Calculated properties

PH/Rh(100) / rev-vdW-DF2 / net charge of the adsorbed species by Bader analysis: 0.09 e / Δφ on adsorption at 1.16 nm² per adsorbate: -0.15 eV / highest harmonic vibrational frequency of the adsorbate: 2252 cm⁻¹
Al-terminated NiAl(100) slab with adsorbed cyclo[C(CHCH2)CHCHCHCH] / rev-vdW-DF2 / net charge of the adsorbed species by Bader analysis: -2.23 e / Δφ on adsorption at 1.0 nm² per adsorbate: -0.50 eV / highest harmonic vibrational frequency of the adsorbate: 3104 cm⁻¹
cyclic CCCH2CH2CCHCH2CH2 adsorbed on the Ir(100) surface / rev-vdW-DF2 / net charge of the adsorbed species by Bader analysis: -0.45 e / Δφ on adsorption at 1.19 nm² per adsorbate: -1.20 eV / highest harmonic vibrational frequency of the adsorbate: 2997 cm⁻¹
acetylacetone (enol) adsorbed on α-quartz SiO2(0001) with 9.7 F per nm², coverage 0.70 per nm², intact / r²SCAN+rVV10 / net charge of the adsorbed species by Bader partitioning: 0.02 e / change in vacuum level on adsorption: -0.71 eV